Computed values

## TiFe5 (Cmmm)
r2SCAN results
unscreened plasma energy of free electrons: 4.64 eV
least unscreened plasma energy over polarisations: 4.09 eV
lowest plasmon: 9.33 eV
sunlight absorbed by an opaque piece: 41 %
daylight through a 10 nm film: 19 %
width of hyperbolic range: 0.00 eV

## SrPuO2(SeO3)2 (P-1)
r2SCAN+U results
other spins edge below the valence band top: 0.02 eV
other spins edge above the conduction band bottom: 0.35 eV

## Cs3Y2ThS6 (C2/m)
r2SCAN+rVV10 results
interband ε2 (0.5 eV): 0.31
interband ε2 (0.75 eV): 0.26
interband ε2 (1 eV): 0.63
interband ε2 (1.25 eV): 0.91
interband ε2 (1.5 eV): 1.2
interband ε2 (2 eV): 0.41

## CaTbCuSe3 (Cmcm)
r2SCAN results
electron mass (along a): 0.35 m_e
electron mass (along c): 1.1 m_e
electron mass (along b): 1.5 m_e

## Pd2Pt6Al (P42/mnm)
r2SCAN results
interband ε2 (3 eV): 11
interband ε2 (5 eV): 5.4

## SrCaLaSbO6 (Pc)
HSE06 results
theoretical band gap: 5.72 eV

## DyPt4In (F-43m)
r2SCAN results
volume: 18.1 Å³ per atom

## Rb2K2V2O7 (C2/m)
r2SCAN results
field gradient Vzz (K): -0.89 ×10²¹ V/m²
field gradient's asymmetry (K): 0.91
quadrupole coupling size (K): 1.30 MHz
highest NQR line (K): 0.736 MHz
field gradient Vzz (V): 3.69 ×10²¹ V/m²
field gradient's asymmetry (V): 0.26

## KTlMg2F6 (P4/mmm)
HSE06 results
theoretical least direct gap: 5.83 eV
theoretical band gap with spin-orbit coupling: 5.54 eV
theoretical least direct gap with spin-orbit coupling: 5.54 eV

## Cu4ZrSe4 (I-42m)
r2SCAN results
electron density of states mass: 0.84 m_e
effective density of conduction states at 300 K: 1.9e+19 per cm³
distance to the next conduction band: 0.35 eV
hole mass: 1.5 m_e
hole density of states mass: 3.1 m_e
effective density of valence states at 300 K: 1.4e+20 per cm³

## Na5InCl6 (C2/m)
r2SCAN+rVV10 results
nearest neighbours (Na–Cl): 2.68 Å
nearest neighbours (In–Cl): 3.04 Å

## Cs2MgU2Te6 (C2/m)
HSE06 results
theoretical least direct gap: 1.99 eV